Simulation summary

BiS4ScTl2 (P2/m, monoclinic), Se atom occupying a S lattice site (Se_S) (6-fold site), 1 in 16 by r2SCAN → lattice parameter a 6.929 Å, unit-cell edge length b 3.955 Å, c-axis lattice parameter 7.788 Å, mean distance between the dopant and its 6 nearest neighbours 3.023 Å, change in average atomic volume 0.740 %